First-principles data

bare Ru(0001), full inhibitor layer of butyltrihydroxysilane (bound by Si(nBu)(OH)3 → SiC4H11O3* + ½ H2), 1.57 nm² cell, 5.1 molecules per nm² by r2SCAN+rVV10 (remark: some protons have moved) -> mean oxygen-ruthenium bond length to the surface 2.19 Å, mean Bader charge of the largest adsorbed fragment of a molecule -0.58 e, supercell dipole moment change from the uninhibited surface, positive when the positive end points to the vacuum 1.47 e Å